Relaxed structures from a DFT study of a regular O atom near the interface of Al2O3 on cation-terminated In0.5Ga0.5As(001)

They can include metastable forms and reference structures, such as a clean host or a free molecule. Learned potentials proposed many of the starting structures, and made any amorphous part.

A reaction's end (Al58As48Ga28H3In28O98, charge +1), relaxed in r2SCAN:
263
Lattice="11.849 0 0 0 11.7451 0 0.4268 0.5867 31.418" pbc="T T T"
In 6.533 5.638 0.02
In 0.475 0.111 0.066
Ga 9.106 3.141 0.108
O 7.908 10.611 0.139
Ga 2.678 3.312 0.246
In 11.44 6.614 0.282
In 6.151 0.064 0.465
Ga 2.923 9.165 0.859
Ga 8.994 9.284 0.865
As 4.401 4.741 1.521
As 7.667 1.813 1.667
As 10.275 4.714 1.667
As 1.701 1.666 1.829
As 1.565 7.465 1.837
As 7.552 7.471 1.75
As 10.573 10.781 1.899
As 4.441 10.625 2.007
In 0.071 3.218 3.123
In 5.945 3.271 3.082
Ga 9.042 0.368 3.232
Ga 3.126 6.081 3.194
Ga 8.903 6.075 3.247
In 6.019 8.963 3.288
In 0.108 9.114 3.327
Ga 3.028 0.346 3.397
As 1.713 4.631 4.64
As 7.66 10.538 4.63
As 4.486 1.796 4.722
As 10.334 1.84 4.721
As 7.546 4.628 4.7
As 4.359 7.588 4.739
As 10.32 7.569 4.681
As 1.713 10.546 4.803
In 6.06 0.242 6.133
In 0.119 6.122 6.119
Ga 8.983 9.071 6.134
In 11.912 0.308 6.166
Ga 3.064 3.214 6.16
Ga 8.947 3.225 6.188
In 6.003 6.134 6.175
Ga 3.055 9.076 6.231
As 1.698 1.748 7.634
As 7.617 1.72 7.65
As 4.41 4.668 7.648
As 10.35 4.681 7.625
As 1.675 7.595 7.648
As 7.613 7.624 7.625
As 4.453 10.547 7.644
As 10.329 10.542 7.62
Ga 8.98 0.25 9.102
Ga 3.062 0.264 9.078
In 6.013 3.196 9.103
In 11.936 3.204 9.102
Ga 3.053 6.136 9.089
Ga 8.993 6.155 9.073
In 6.027 9.074 9.123
In 11.914 9.072 9.092
As 7.622 4.698 10.549
As 1.673 10.547 10.546
As 4.421 1.716 10.566
As 10.353 1.71 10.575
As 1.681 4.701 10.56
As 4.426 7.576 10.575
As 10.349 7.585 10.588
As 7.632 10.528 10.6
In 6.048 0.283 12.043
Ga 3.045 3.213 11.966
Ga 8.992 3.225 11.984
Ga 3.019 9.046 11.968
Ga 8.978 9.03 12.047
In 11.94 0.24 12.063
In 6.045 6.141 12.069
In 11.969 6.153 12.078
As 4.37 10.512 13.402
As 1.651 1.833 13.461
As 7.648 1.804 13.481
As 4.428 4.615 13.473
As 10.375 4.639 13.51
As 10.362 10.449 13.525
As 1.719 7.629 13.569
As 7.628 7.596 13.596
Ga 3.067 0.335 14.754
Ga 3.047 6.033 14.924
In 5.977 9.171 14.938
Ga 9.007 12.017 14.854
In 5.986 3.175 15.004
Ga 9.025 6.048 15.004
In 11.93 3.222 15.078
In 11.89 8.964 15.094
As 4.673 7.336 16.346
As 1.565 10.802 16.252
As 7.459 10.805 16.302
As 4.487 1.511 16.363
As 10.377 1.567 16.465
As 7.753 4.463 16.489
As 1.688 4.747 16.509
As 10.339 7.462 16.643
H 2.665 10.032 16.913
Ga 8.77 9.171 17.478
Ga 3.026 2.973 17.6
In 6.672 6.371 17.798
Ga 8.926 2.796 17.993
In 0.37 0.564 18.06
O 1.535 7.864 18.208
Ga 3.381 7.914 18.218
In 6.095 0.415 18.283
In 12.09 6.196 18.316
O 7.432 8.187 18.401
O 1.616 2.16 18.593
O 7.86 1.519 18.928
O 4.256 3.466 18.935
H 9.708 3.68 19.005
O 3.089 9.68 19.102
O 8.799 10.22 19.09
O 3.551 6.385 19.487
Al 1.376 9.013 19.532
O 4.314 0.707 19.59
O 5.829 10.316 19.689
O 0.794 4.673 19.75
Al 4.619 4.951 19.768
O 6.14 5.867 19.793
Al 7.304 9.334 19.769
O 11.538 9.363 19.797
O 11.7 11.789 19.998
Al 1.168 2.99 20.079
Al 10.224 10.682 20.129
Al 4.117 10.763 20.134
O 11.674 6.938 20.445
Al 4.367 2.292 20.558
Al 8.021 1.518 20.743
O 11.476 2.548 20.812
O 6.269 2.291 20.872
O 2.154 8.314 20.978
O 9.588 0.526 21.115
O 2.611 2.939 21.1
Al 3.118 6.907 21.116
Al 0.456 5.541 21.237
O 7.235 8.245 21.198
O 4.718 4.13 21.345
Al 11.012 8.362 21.325
Al 6.25 6.754 21.377
O 9.605 9.552 21.371
O 8.582 3.137 21.5
Al 11.435 0.897 21.667
O 3.196 10.63 21.763
Al 6.761 3.733 21.912
O 2.15 5.665 21.927
O 7.35 11.99 21.916
Al 10.312 3.32 21.952
O 4.604 6.98 22.009
O 4.323 1.23 22.153
O 10.981 4.935 22.25
O 1.268 0.948 22.391
Al 3.094 4.107 22.435
O 6.952 5.473 22.376
O 9.92 7.428 22.488
Al 8.527 8.586 22.503
O 0.312 9.091 22.524
Al 2.125 9.29 22.474
Al 5.99 1.129 22.624
Al 8.984 11.549 22.817
Al 2.895 12.129 22.794
O 10.863 11.476 23.042
O 11.037 2.326 23.234
O 6.524 2.737 23.356
Al 10.292 6.064 23.509
O 1.632 3.779 23.606
O 2.876 8.101 23.606
O 4.183 4.775 23.711
O 8.573 10.005 23.658
Al 1.085 2.08 23.802
O 7.637 7.723 23.832
Al 11.797 10.251 23.829
O 8.843 1.224 23.948
Al 3.84 6.583 23.881
Al 7.265 6.035 24.077
O 1.796 10.344 24.057
O 8.96 5.207 24.249
O 2.828 1.294 24.348
O 6.182 0.496 24.377
O 11.78 6.381 24.443
Al 7.336 1.82 24.614
Al 1.202 5.13 24.744
O 5.343 6.859 24.732
Al 10.335 1.696 24.901
Al 2.413 8.991 25.085
Al 8.203 8.969 25.099
O 12.117 1.468 25.233
Al 5.072 4.587 25.243
O 11.029 9.572 25.248
O 6.817 4.789 25.252
O 2.65 5.974 25.258
O 6.385 9.57 25.388
O 9.497 7.576 25.559
Al 8.564 4.16 25.715
Al 11.42 7.787 25.716
O 10.267 3.377 25.774
Al 3.711 1.439 25.888
Al 5.429 8.193 25.913
Al 6.1 11.244 25.852
O 4.665 2.988 25.966
O 7.851 2.543 26.081
O 1.263 8.328 26.209
O 3.746 8.767 26.192
O 9.765 0.511 26.26
O 1.068 4.309 26.314
O 4.586 11.784 26.54
O 8.612 9.715 26.701
Al 10.3 10.523 26.715
Al 0.756 1.056 26.846
O 4.561 5.339 26.883
Al 2.65 5.108 27.036
O 2.415 1.487 27.125
Al 11.443 3.677 27.095
O 11.164 6.571 27.056
Al 9.399 6.659 27.064
O 6.608 7.477 27.077
O 12.109 11.184 27.066
O 6.964 12.066 27.2
O 8.75 5.047 27.263
Al 8.48 1.282 27.368
Al 2.618 8.103 27.588
Al 4.887 3.649 27.745
O 11.565 2.078 27.867
O 1.941 6.46 27.983
Al 7.65 8.844 28.04
Al 5.631 6.326 28.111
O 3.136 3.807 28.211
O 10.837 9.455 28.217
O 4.196 7.559 28.371
O 6.062 9.711 28.426
Al 5.438 12.088 28.366
O 4.938 2.078 28.474
O 8.836 2.662 28.545
O 6.295 4.607 28.467
Al 12.131 6.213 28.458
O 8.882 7.471 28.473
Al 12.226 10.421 28.625
Al 8.041 4.216 28.729
O 11.775 4.5 28.691
O 1.975 9.526 28.68
Al 3.104 1.945 28.765
O 9.259 12.043 28.805
O 3.73 11.894 29.15
Al 10.568 1.424 29.229
Al 5.205 8.559 29.42
Al 10.007 8.479 29.471
O 8.445 9.504 29.528
O 6.196 7.107 29.736
O 11.451 7.19 29.686
O 11.761 11.779 29.721
Al 3.036 10.466 29.765
Al 8.106 11.165 29.8
O 6.543 12.018 29.837
O 1.737 2.131 29.916
Al 0.655 3.537 30.029
O 8.339 4.749 30.44
O 10.905 2.683 30.573
O 4.186 9.364 30.579
H 4.143 3.253 30.691
O 1.508 4.653 31.072
O 10.471 8.819 31.189
O 2.145 10.77 31.248

A reaction's end (Al58As48Ga28H3In28O98, charge +1), relaxed in r2SCAN:
263
Lattice="11.849 0 0 0 11.7451 0 0.4268 0.5867 31.418" pbc="T T T"
In 6.534 5.634 0.022
In 0.473 0.118 0.062
Ga 9.104 3.142 0.107
O 7.896 10.606 0.142
Ga 2.673 3.315 0.245
In 11.45 6.6 0.28
In 6.147 0.064 0.471
Ga 2.914 9.168 0.857
Ga 8.99 9.278 0.855
As 4.403 4.733 1.519
As 7.67 1.809 1.667
As 10.276 4.707 1.667
As 7.554 7.463 1.748
As 1.703 1.66 1.827
As 1.569 7.458 1.833
As 10.571 10.775 1.89
As 4.438 10.617 2.009
In 0.067 3.204 3.119
In 5.943 3.259 3.08
Ga 9.042 0.356 3.226
Ga 3.128 6.07 3.189
Ga 8.902 6.064 3.245
In 6.016 8.949 3.283
In 0.101 9.103 3.317
Ga 3.026 0.333 3.396
As 1.717 4.612 4.629
As 7.663 10.518 4.621
As 4.487 1.779 4.718
As 10.336 1.821 4.718
As 7.547 4.611 4.698
As 4.361 7.57 4.736
As 10.322 7.552 4.676
As 1.711 10.525 4.797
In 6.062 0.218 6.123
In 0.123 6.098 6.106
Ga 8.982 9.049 6.126
In 11.91 0.284 6.161
Ga 3.063 3.192 6.152
Ga 8.946 3.203 6.182
In 6 6.111 6.172
Ga 3.052 9.051 6.227
As 1.699 1.723 7.626
As 7.62 1.691 7.642
As 4.41 4.638 7.643
As 10.358 4.655 7.612
As 1.68 7.556 7.643
As 7.614 7.597 7.618
As 4.453 10.523 7.632
As 10.331 10.513 7.613
Ga 3.064 0.237 9.068
Ga 8.981 0.217 9.094
In 6.014 3.163 9.092
In 11.933 3.17 9.094
Ga 3.051 6.092 9.092
Ga 8.999 6.124 9.057
In 6.018 9.042 9.11
In 11.911 9.03 9.077
As 7.646 4.65 10.527
As 1.682 10.499 10.518
As 4.423 1.687 10.56
As 10.357 1.671 10.571
As 1.676 4.65 10.57
As 4.434 7.529 10.566
As 10.345 7.55 10.579
As 7.623 10.497 10.583
Ga 3.022 9.001 11.947
In 6.051 0.257 12.034
Ga 3.042 3.16 11.981
Ga 8.996 3.18 11.988
In 6.081 6.099 12.038
Ga 8.962 8.995 12.028
In 11.951 11.929 12.034
In 11.95 6.102 12.072
As 4.462 4.586 13.44
As 4.4 10.448 13.369
As 1.685 1.709 13.467
As 7.643 1.768 13.492
As 10.363 4.594 13.527
As 1.684 7.611 13.539
As 10.326 10.44 13.49
As 7.651 7.542 13.586
Ga 3.13 6.086 14.838
Ga 3.066 11.911 14.787
In 5.977 9.083 14.914
Ga 8.996 11.981 14.876
In 5.975 3.135 15.009
In 11.916 3.095 15.013
Ga 9.009 6 15.039
In 11.806 8.943 15.047
As 4.536 1.372 16.342
As 1.903 4.519 16.286
As 1.579 10.624 16.294
As 7.49 10.701 16.308
As 4.491 7.483 16.397
As 10.35 1.556 16.491
As 7.635 4.514 16.527
As 10.39 7.361 16.658
Ga 2.83 8.881 17.448
Ga 8.805 9.083 17.528
Ga 3.133 2.817 17.632
In 6.463 6.438 17.815
In 0.576 5.93 17.946
Ga 8.89 2.841 17.998
In 0.359 0.499 18.055
O 1.466 7.868 18.227
In 6.176 0.376 18.288
O 7.429 8.151 18.443
H 3.053 10.97 18.437
O 1.619 2.139 18.576
O 7.884 1.522 18.942
O 4.358 3.348 18.938
O 3.233 10.149 18.924
H 9.7 3.718 18.99
O 8.778 10.192 19.118
O 3.422 6.065 19.494
O 4.397 0.731 19.611
O 0.715 4.722 19.716
Al 4.608 4.859 19.778
O 6.113 5.832 19.805
Al 0.905 8.392 19.773
Al 7.321 9.303 19.81
O 5.898 10.331 19.788
O 11.291 9.301 19.862
Al 1.174 3.026 20.041
O 11.69 11.746 20.001
Al 10.16 10.72 20.16
Al 4.262 10.85 20.286
Al 4.417 2.285 20.584
O 11.87 7.12 20.677
Al 8.039 1.524 20.769
O 11.503 2.558 20.796
O 2.331 8.412 20.835
O 6.308 2.253 20.911
Al 3.16 6.872 20.975
O 9.606 0.566 21.115
O 2.616 2.988 21.063
Al 0.496 5.565 21.248
O 7.226 8.221 21.237
O 4.773 4.06 21.374
Al 6.233 6.725 21.368
O 8.596 3.155 21.501
Al 10.889 8.47 21.49
O 9.497 9.696 21.517
Al 11.461 0.902 21.652
O 3.293 10.636 21.818
Al 10.327 3.335 21.929
Al 6.753 3.73 21.928
O 2.167 5.71 21.95
O 7.374 11.97 21.934
O 4.591 6.983 21.979
O 4.337 1.213 22.168
O 10.963 4.981 22.197
O 1.296 0.954 22.39
Al 3.099 4.126 22.423
O 6.952 5.475 22.389
Al 2.187 9.297 22.41
O 9.844 7.471 22.528
O 0.361 9.158 22.505
Al 6.018 1.13 22.634
Al 8.425 8.627 22.586
Al 9.005 11.504 22.816
Al 2.907 12.118 22.855
O 10.889 11.494 23.043
O 11.054 2.355 23.222
O 6.55 2.735 23.374
Al 10.285 6.074 23.499
O 1.624 3.801 23.583
O 2.877 8.125 23.581
O 4.182 4.785 23.693
Al 1.088 2.103 23.791
Al 3.823 6.592 23.814
O 8.532 10.024 23.754
Al 11.865 10.313 23.845
O 8.867 1.211 23.939
O 7.591 7.733 23.902
O 1.859 10.395 24.038
Al 7.267 6.03 24.083
O 8.963 5.221 24.251
O 6.194 0.495 24.387
O 2.834 1.341 24.363
O 11.773 6.403 24.42
Al 7.365 1.806 24.616
Al 1.203 5.149 24.729
O 5.303 6.838 24.734
Al 10.342 1.703 24.89
Al 2.434 9.009 25.063
O 12.124 1.468 25.219
Al 5.06 4.659 25.243
O 2.651 5.987 25.239
Al 8.184 8.976 25.165
O 11.055 9.599 25.229
O 6.818 4.804 25.268
O 6.37 9.578 25.43
O 9.504 7.605 25.573
Al 8.565 4.167 25.716
Al 11.427 7.812 25.709
O 10.272 3.387 25.763
Al 3.718 1.487 25.9
Al 5.423 8.18 25.911
Al 6.094 11.258 25.867
O 4.653 3.043 25.968
O 7.862 2.547 26.08
O 1.274 8.352 26.184
O 3.751 8.781 26.184
O 9.772 0.523 26.264
O 1.066 4.329 26.3
O 4.586 11.823 26.549
O 8.62 9.73 26.74
Al 10.31 10.537 26.713
Al 0.76 1.075 26.841
O 4.555 5.378 26.898
Al 2.648 5.13 27.024
O 11.178 6.587 27.045
O 2.414 1.514 27.131
Al 11.444 3.694 27.087
Al 9.412 6.671 27.069
O 6.616 7.484 27.078
O 12.117 11.2 27.06
O 6.964 12.081 27.212
O 8.765 5.056 27.263
Al 8.486 1.29 27.372
Al 2.628 8.129 27.577
Al 4.883 3.683 27.74
O 11.565 2.094 27.86
O 1.948 6.486 27.969
Al 5.634 6.346 28.12
Al 7.662 8.846 28.069
O 3.129 3.834 28.211
O 10.855 9.461 28.213
Al 12.143 6.228 28.448
O 4.203 7.59 28.371
Al 5.44 12.131 28.373
O 4.935 2.113 28.474
O 8.841 2.675 28.543
O 6.301 4.627 28.463
O 8.896 7.473 28.485
O 6.093 9.717 28.463
Al 0.389 10.437 28.619
Al 8.044 4.228 28.726
O 11.783 4.516 28.683
O 1.989 9.55 28.67
Al 3.102 1.975 28.769
O 9.258 12.054 28.812
Al 10.569 1.438 29.224
O 3.737 11.922 29.16
Al 5.211 8.572 29.434
Al 10.028 8.487 29.474
O 8.473 9.511 29.546
O 6.196 7.115 29.745
O 11.467 7.199 29.683
O 11.766 11.794 29.714
Al 3.045 10.487 29.763
Al 8.101 11.17 29.8
O 6.546 12.045 29.84
O 1.734 2.149 29.918
Al 0.652 3.554 30.027
O 8.339 4.753 30.441
O 10.905 2.695 30.568
O 4.186 9.38 30.583
H 4.134 3.257 30.684
O 1.504 4.666 31.077
O 10.485 8.812 31.196
O 2.142 10.777 31.243

A reaction's end (Al58As48Ga28H3In28O98, charge +1), relaxed in r2SCAN:
263
Lattice="11.849 0 0 0 11.7451 0 0.4268 0.5867 31.418" pbc="T T T"
In 6.536 5.629 0.025
In 0.463 0.12 0.061
Ga 9.103 3.139 0.108
O 7.895 10.611 0.138
Ga 2.665 3.312 0.238
In 11.449 6.602 0.277
In 6.145 0.068 0.464
Ga 8.988 9.282 0.849
Ga 2.913 9.174 0.866
As 4.4 4.73 1.515
As 7.668 1.808 1.668
As 10.277 4.708 1.665
As 7.557 7.463 1.745
As 1.702 1.661 1.825
As 1.568 7.458 1.833
As 10.568 10.776 1.891
As 4.443 10.621 2.01
In 0.07 3.209 3.114
In 5.942 3.261 3.075
Ga 9.043 0.358 3.224
Ga 3.13 6.07 3.183
Ga 8.905 6.066 3.24
In 6.021 8.951 3.277
In 0.101 9.104 3.311
Ga 3.029 0.339 3.39
As 1.722 4.614 4.627
As 7.667 10.519 4.62
As 4.491 1.781 4.715
As 10.341 1.823 4.713
As 7.551 4.611 4.69
As 4.366 7.571 4.727
As 10.325 7.554 4.673
As 1.715 10.527 4.787
In 6.067 0.222 6.116
Ga 3.069 3.195 6.148
In 0.128 6.101 6.099
Ga 8.989 9.052 6.121
In 11.918 0.287 6.15
Ga 8.952 3.206 6.172
In 6.007 6.114 6.16
Ga 3.058 9.055 6.212
As 1.706 1.724 7.621
As 7.629 1.694 7.632
As 4.421 4.642 7.635
As 10.363 4.656 7.604
As 1.69 7.563 7.631
As 7.62 7.598 7.611
As 4.456 10.525 7.621
As 10.343 10.516 7.605
Ga 9.006 6.125 9.046
Ga 3.073 0.239 9.059
Ga 8.995 0.223 9.08
In 6.026 3.167 9.082
In 11.939 3.172 9.083
Ga 3.062 6.1 9.075
In 6.022 9.046 9.093
In 11.928 9.036 9.067
As 4.437 1.687 10.549
As 1.69 4.658 10.546
As 7.655 4.652 10.523
As 1.692 10.507 10.517
As 10.366 1.676 10.565
As 4.442 7.534 10.557
As 10.362 7.548 10.561
As 7.632 10.5 10.558
Ga 3.037 9.008 11.937
In 6.078 0.263 12.017
Ga 3.054 3.17 11.952
Ga 9.007 3.185 11.985
In 6.087 6.103 12.026
Ga 8.976 8.998 11.99
In 11.962 11.939 12.032
In 11.961 6.095 12.053
As 1.694 1.745 13.448
As 4.47 4.583 13.43
As 4.432 10.447 13.356
As 7.659 1.771 13.491
As 10.392 4.586 13.523
As 1.682 7.62 13.526
As 10.316 10.446 13.463
As 7.684 7.537 13.557
Ga 3.136 11.979 14.727
Ga 3.055 6.029 14.8
In 6.069 9.129 14.883
Ga 9.017 11.989 14.884
In 5.985 3.132 15.01
In 11.913 3.081 15.047
Ga 9.046 6.005 15.025
In 11.761 8.916 15.012
As 1.504 10.734 16.113
As 4.719 7.273 16.232
As 1.873 4.537 16.325
As 7.498 10.744 16.334
As 4.539 1.394 16.352
As 10.408 1.486 16.523
As 7.727 4.45 16.498
As 10.377 7.381 16.68
H 3.968 8.12 17.303
Ga 3.136 2.835 17.649
Ga 8.788 9.112 17.558
Ga 2.559 9.279 17.601
In 6.636 6.34 17.854
Ga 8.936 2.763 17.998
In 0.588 5.998 17.994
In 0.485 0.448 18.113
O 1.447 7.927 18.237
In 6.116 0.386 18.339
O 7.391 8.164 18.428
O 1.618 2.174 18.583
O 7.875 1.498 18.946
O 4.37 3.379 18.932
H 9.704 3.674 18.991
O 2.838 10.167 19.113
O 8.717 10.197 19.163
O 3.423 6.094 19.505
O 4.372 0.768 19.623
O 0.708 4.75 19.723
O 5.742 10.301 19.685
Al 4.605 4.884 19.784
O 6.121 5.845 19.82
Al 0.971 8.501 19.816
Al 7.21 9.326 19.787
O 11.29 9.335 19.859
O 11.666 11.776 20.014
Al 1.161 3.054 20.051
Al 10.138 10.737 20.171
Al 4.051 10.852 20.172
Al 4.412 2.31 20.593
O 11.89 7.162 20.655
Al 8.033 1.535 20.774
O 11.494 2.581 20.804
O 6.308 2.271 20.902
O 2.328 8.384 20.943
Al 3.165 6.872 21.006
O 9.597 0.583 21.132
O 2.61 3.015 21.059
O 7.197 8.259 21.229
Al 0.494 5.608 21.251
O 4.77 4.081 21.376
Al 6.23 6.745 21.389
O 8.591 3.171 21.5
Al 10.894 8.489 21.484
O 9.512 9.726 21.546
Al 11.446 0.927 21.671
O 3.254 10.681 21.841
Al 10.321 3.361 21.934
Al 6.751 3.74 21.928
O 7.356 11.966 21.917
O 2.162 5.71 21.966
O 4.594 6.977 22.009
O 4.324 1.287 22.185
O 10.961 5.008 22.195
O 1.282 0.985 22.396
Al 3.092 4.133 22.435
O 6.957 5.484 22.391
O 9.835 7.481 22.513
O 0.351 9.178 22.515
Al 2.19 9.321 22.465
Al 6.005 1.133 22.625
Al 8.418 8.645 22.577
Al 8.997 11.503 22.817
Al 2.906 12.169 22.835
O 10.88 11.519 23.075
O 11.037 2.372 23.227
O 6.547 2.738 23.369
Al 10.277 6.093 23.499
O 1.616 3.808 23.597
O 2.887 8.141 23.631
O 4.175 4.789 23.707
Al 1.077 2.115 23.806
Al 3.817 6.6 23.835
O 8.512 10.031 23.761
O 8.847 1.212 23.937
O 7.581 7.737 23.887
Al 11.848 10.317 23.863
Al 7.27 6.033 24.087
O 1.826 10.386 24.091
O 8.963 5.224 24.252
O 6.179 0.496 24.381
O 2.818 1.347 24.37
O 11.765 6.414 24.427
Al 7.348 1.808 24.615
Al 1.192 5.156 24.737
O 5.296 6.834 24.759
Al 10.329 1.695 24.883
Al 2.418 9.015 25.105
O 12.109 1.474 25.226
Al 8.168 8.974 25.165
O 11.034 9.592 25.241
Al 5.056 4.665 25.253
O 6.816 4.805 25.269
O 2.642 5.985 25.258
O 6.354 9.572 25.436
O 9.483 7.598 25.575
Al 8.558 4.162 25.716
Al 11.414 7.812 25.721
O 10.257 3.379 25.767
Al 3.707 1.488 25.9
Al 5.406 8.18 25.93
Al 6.08 11.257 25.859
O 4.648 3.044 25.973
O 7.847 2.544 26.083
O 1.257 8.345 26.218
O 3.738 8.779 26.226
O 9.759 0.516 26.26
O 1.05 4.329 26.306
O 4.576 11.823 26.548
O 8.604 9.723 26.746
Al 10.293 10.532 26.719
Al 0.749 1.07 26.843
O 4.547 5.374 26.913
Al 2.637 5.125 27.03
O 11.16 6.581 27.049
O 2.403 1.509 27.133
Al 11.43 3.685 27.088
Al 9.395 6.664 27.071
O 6.6 7.482 27.095
O 12.104 11.196 27.068
O 6.952 12.074 27.208
O 8.753 5.048 27.266
Al 8.474 1.284 27.366
Al 2.614 8.117 27.605
Al 4.874 3.678 27.746
O 11.556 2.088 27.865
O 1.935 6.473 27.987
Al 5.622 6.34 28.136
Al 7.647 8.839 28.074
O 3.118 3.826 28.215
O 10.841 9.457 28.218
Al 12.126 6.218 28.45
O 4.187 7.576 28.403
Al 5.43 12.123 28.369
O 4.926 2.106 28.477
O 8.836 2.664 28.549
O 6.292 4.62 28.476
O 8.883 7.466 28.489
O 6.079 9.715 28.473
Al 12.223 10.433 28.626
Al 8.037 4.219 28.729
O 11.764 4.508 28.687
O 1.972 9.543 28.692
Al 3.093 1.968 28.769
O 9.249 12.042 28.804
Al 10.55 1.435 29.222
O 3.727 11.915 29.159
Al 5.202 8.569 29.448
Al 10.016 8.48 29.476
O 8.46 9.501 29.555
O 11.45 7.189 29.686
O 11.75 11.791 29.721
O 6.193 7.115 29.757
Al 3.034 10.485 29.773
Al 8.091 11.164 29.795
O 6.538 12.043 29.838
O 1.727 2.144 29.922
Al 0.643 3.548 30.024
O 8.336 4.747 30.444
O 10.897 2.689 30.573
O 4.18 9.383 30.594
H 4.132 3.258 30.683
O 1.494 4.661 31.075
O 10.485 8.815 31.195
O 2.14 10.783 31.256
